Computed values

compound & space group & functional & result \\
\hline
Ba1 F6 Hg1 Ni1 & #163 & hybrid DFT (HSE06) & magnitude of the largest Ni magnetic moment within atomic spheres 1.76 Bohr magnetons \\
ordered Mg$_{0.5}$Zn$_{0.5}$Ga & #62 & DFT (r2SCAN) & magnitude of C$_{Q}$(Zn) 5.22 MHz; highest ν$_{NQR}$(Zn) 1.53 MHz \\
Mg3 Mn1 Ni2 & #227 & DFT (r2SCAN) & magnitude of C$_{Q}$(Mn) 32.6 MHz; highest ν$_{NQR}$(Mn) 9.78 MHz \\
La5Pd2Al3 & Cmcm & DFT (r2SCAN) & theoretical bandgap energy 0.0 eV \\
Ag2 Ga1 Mg2 & #12 & DFT (r2SCAN) & elastic stiffness constant C$_{46}$ -3.1 GPa \\
Al1 Ge1 & #2 & DFT (r2SCAN) & lightness (L*) 79; CIELAB red-green coordinate a* 0.00; b* -1; CIELAB chroma 1 \\
ordered Cs$_{0.5}$K$_{1.5}$S & #115 & r2SCAN+rVV10 shifted to the HSE06 gap & direct optical absorption onset E$_{onset}$ at 1 μm⁻¹ 3.51 eV; theoretical energy difference ΔE (absorption onset minus band gap) 0.57 eV; direct optical absorption onset E$_{onset}$ at 10 μm⁻¹ 4.02 eV; direct-transition absorption coefficient α(589 nm) 0.00 per μm; theoretical maximum power conversion efficiency of a 0.5 μm thick solar cell from direct absorption 1.1 % \\
Al1 Ga1 Zn1 & #12 & DFT (r2SCAN) & σ$_{abs}$/V for a small spherical nanoparticle in water at λ = 400–700 nm 4.2 μm²/μm³; σ$_{abs}$/V for a small spherical nanoparticle in water at λ = 700–1350 nm 1.7 μm²/μm³ \\